Calculated properties

formula; system; method; remark; bond length d(S-H) [angstrom]; bond length d(S-C) [angstrom]; r(S_ads–Hf_surf) [angstrom]; d(H···O) of the donated H-bond [angstrom]; vertical position with respect to the top non-H surface atom prior to adsorption [angstrom]
pristine (-111) facet of m-HfO2; "S atom (bonded to H and C, and to Hf of the surface; donating an H bond to O) of intact adsorbed MeSH, coverage 0.76 × 10¹⁴ cm⁻²"; r²SCAN+rVV10; at best metastable, as a reacted form is lower; 1.38; 1.81; 2.76; 1.87; 1.5